{"formula": "Rb₂Te₃", "sg": "Pnma", "case": "(111) surface plane", "xc": "r2SCAN+rVV10", "γ_surf [J/m2]": 0.3}
{"formula": "Hf₃ZrN₂", "sg": "Pm", "case": "(201̄) surface plane", "xc": "DFT (r2SCAN)", "γ_surf [J/m2]": 2.1}
{"formula": "SnGe₂O₆", "sg": "C2/c", "case": "(100) surface plane", "xc": "DFT (r2SCAN)", "γ_surf [J/m2]": 0.9}
{"formula": "Hg₂InBi₅", "sg": "Cm", "case": "(221̄) surface plane", "xc": "r2SCAN+rVV10", "γ_surf [J/m2]": 0.5}
{"formula": "Hg8Bi", "sg": "I4/mmm", "case": "(100) surface", "xc": "r2SCAN+rVV10", "remark": "perhaps lowered by a distortion", "γ_surf [J/m2]": 0.4}
{"formula": "Ti3Ni4Al2", "sg": "P-3m1", "case": "(0001) surface, no spin", "xc": "DFT (r2SCAN)", "γ_surf [J/m2]": 2.0}
{"formula": "Sr₄GeN₄", "sg": "P2₁/c", "case": "(001) surface plane", "xc": "DFT (r2SCAN)", "γ_surf [J/m2]": 0.8}
{"formula": "Li₂Cu₃", "sg": "P1̄", "case": "(100) surface plane", "xc": "DFT (r2SCAN)", "γ_surf [J/m2]": 0.9}
{"formula": "Mg₂CdIn₅", "sg": "Pbam", "case": "(201) surface plane", "xc": "DFT (r2SCAN)", "γ_surf [J/m2]": 0.4}
{"formula": "BaRh₂Ga₂", "sg": "I4/mmm", "case": "(105) surface plane", "xc": "DFT (r2SCAN)", "γ_surf [J/m2]": 1.1}
{"formula": "Fe₆Ga₂Al", "sg": "C2/m", "case": "(001) surface plane", "xc": "DFT (r2SCAN)", "γ_surf [J/m2]": 1.7}
{"formula": "Nb₃As", "sg": "P4₂/n", "case": "(210) surface plane", "xc": "DFT (r2SCAN)", "remark": "perhaps lowered by a distortion", "γ_surf [J/m2]": 2.0}
{"formula": "hcp Tm", "case": "(101̄2) surface plane", "xc": "r2SCAN+rVV10", "γ_surf [J/m2]": 1.4}
{"formula": "YbNi₄Cd", "sg": "F4̄3m", "case": "(100) surface plane", "xc": "DFT (r2SCAN)", "γ_surf [J/m2]": 1.8}
{"formula": "CaAl₂O₄", "sg": "P2₁", "case": "(100) surface plane", "xc": "DFT (r2SCAN)", "γ_surf [J/m2]": 1.4}
{"formula": "TbScAgGa3", "sg": "P3m1", "case": "(01-11) surface", "xc": "DFT (r2SCAN)", "γ_surf [J/m2]": 1.4}
{"formula": "Lu₆Te₂S", "sg": "P2₁/c", "case": "(131̄) surface plane", "xc": "DFT (r2SCAN)", "γ_surf [J/m2]": 1.0}
{"formula": "Sc₄MgIn₃", "sg": "Pmma", "case": "(110) surface plane", "xc": "r2SCAN+rVV10", "γ_surf [J/m2]": 1.4}
{"formula": "Au2Cd3In", "sg": "Pmc21", "case": "(101) surface", "xc": "DFT (r2SCAN)", "γ_surf [J/m2]": 0.6}
{"formula": "zinc-blende CuBr", "case": "(100) surface plane", "xc": "DFT (r2SCAN)", "γ_surf [J/m2]": 0.1}
{"formula": "Na₂ZnPtO₄", "sg": "P2/m", "case": "(101̄) surface plane", "xc": "DFT (r2SCAN)", "remark": "may be polar", "γ_surf [J/m2]": 1.2}
{"formula": "Ba₂Ag₂Te₃", "sg": "C2/m", "case": "(100) surface plane", "xc": "r2SCAN+rVV10", "γ_surf [J/m2]": 0.4}
{"formula": "Ca₃Al₂O₆", "sg": "I4/mmm", "case": "(100) surface plane", "xc": "DFT (r2SCAN)", "γ_surf [J/m2]": 1.1}
{"formula": "Ba₄TiSn₃Si₁₂O₃₆", "sg": "P312", "case": "(101̄4) surface plane", "xc": "DFT (r2SCAN)", "remark": "may be polar", "γ_surf [J/m2]": 1.4}